We ran optB88-vdW on In3Au6Bi2Sb (P1) and found that its density of states within about 0.4 eV of the Fermi level is 0.380 states/eV per atom.
We ran HSE06 on orthorhombic BaSrLa₂Au₈ (No. 71) and found that its density of states within about 0.4 eV of the Fermi level is 0.480 states/eV per atom.
When trigonal In₃Ga₃As₄Bi₂ (No. 156) is calculated with LDA, the density of states within about 0.4 eV of the Fermi level is 0.128 states/eV per atom.
When orthorhombic Al₂Sn₂Se₃S (No. 42) is calculated with AM05, the density of states within about 0.4 eV of the Fermi level is 0.278 states/eV per atom and the energy of mixing from AlSnS2 and AlSnSe2 in the I4/mcm structure is -0.312 meV/atom.
When ReOs7 (P-6m2) is calculated with GGA-PBEsol, the density of states within about 0.4 eV of the Fermi level is 0.565 states/eV per atom, the shear modulus (Hill average) is 281.1 GPa, the Young's modulus (Hill average) is 695.3 GPa, the highest zone-centre vibration of the computed cell is 218.9 cm⁻¹, the energy of mixing from Re and Os in the P63/mmc structure is -43.03 meV/atom and the Poisson's ratio (Hill average) is 0.237.
We ran SCAN+rVV10 on rhombohedral SnPb₂Si (No. 160) and found that its density of states within about 0.4 eV of the Fermi level is 0.175 states/eV per atom.
When tetragonal ZrV₂N₃ (No. 129) (on the lattice of ZrTi2N3) is calculated with rev-vdW-DF2, the density of states within about 0.4 eV of the Fermi level is 0.768 states/eV per atom.
We ran WC on tetragonal Y₃ZnAlIn (No. 139) and found that its density of states within about 0.4 eV of the Fermi level is 0.610 states/eV per atom.
We ran WC on rhombohedral Ba₂SrSi₆ (No. 148) and found that its density of states within about 0.4 eV of the Fermi level is 0.291 states/eV per atom.
We ran r²SCAN+D3(BJ)-ATM on monoclinic Sr₂PdPtBi₂ (No. 7) and found that its density of states within about 0.4 eV of the Fermi level is 0.411 states/eV per atom.
We ran r²SCAN on orthorhombic Cr₂MoIr₆Zn₃ (No. 65) and found that its density of states within about 0.4 eV of the Fermi level is 0.578 states/eV per atom, its highest zone-centre vibration of the computed cell is 285.2 cm⁻¹ and its energy of mixing from MoIr2Zn and CrIr2Zn in the P4/mmm structure is 5.162 meV/atom.
We ran r²SCAN on tetragonal VCu₃Zn₂ (No. 123) and found that its density of states within about 0.4 eV of the Fermi level is 0.502 states/eV per atom and its highest zone-centre vibration of the computed cell is 263.6 cm⁻¹.
We ran GGA-PBEsol on orthorhombic ZrVCo (No. 74) and found that its density of states within about 0.4 eV of the Fermi level is 1.109 states/eV per atom, its shear modulus (Hill average) is 60.09 GPa, its Young's modulus (Hill average) is 162.3 GPa, its highest zone-centre vibration of the computed cell is 304.3 cm⁻¹, its Poisson's ratio (Hill average) is 0.351 and its longitudinal speed of sound in a polycrystal is 5.847 km/s.
We ran r²SCAN on layered LiMoO₂ (No. 166) and found that its density of states within about 0.4 eV of the Fermi level is 0.238 states/eV per atom.
When trigonal Mn₂NiPt₉ (No. 164) (+2.4% biaxial strain in the (0001) plane, other dimensions held) is calculated with v2-sregTM, the density of states within about 0.4 eV of the Fermi level is 0.943 states/eV per atom, the spin polarisation near the Fermi level is -7.09 % and the largest spin moment on one atom is 3.828 μB.
We ran HSE06 on tetragonal CuZnAl₄ (No. 141) and found that its density of states within about 0.4 eV of the Fermi level is 0.224 states/eV per atom.